crystal & space group & theory & calculated E$_g$ (direct) [eV] \\
\hline
KNaCu6S4 & P-3m1 & HSE06 & 1.99 \\